Simulation summary

Crystal, Case, Functional, Remark, Result
gaseous IrCl2, name: iridium dichloride, CCSD(T)//ωB97X-D3(BJ), not checked against measurements, vertical ionization potential 10.00 eV; IP_ad 9.98 eV; vertical first electron affinity 2.95 eV; adiabatic electron affinity 3.06 eV; VDE (anion) 3.18 eV
gaseous SiF2Cl, name: chlorodifluorosilyl radical, PBE0-D3(BJ)//ωB97X-D3(BJ), not checked against measurements, vertical ionization potential 10.11 eV; vertical first electron affinity 1.63 eV; VDE (anion) 3.37 eV
gaseous Li(Me-amd), "name: (N,N'-dimethylacetamidinato)lithium", CCSD(T)//ωB97X-D3(BJ), not checked against measurements, vertical ionization potential 6.83 eV; IP_ad 6.58 eV
gaseous Y(OH), name: hydroxoyttrium, r2SCAN-D4//ωB97X-D3(BJ), not checked against measurements, vertical ionization potential 5.84 eV; IP_ad 5.81 eV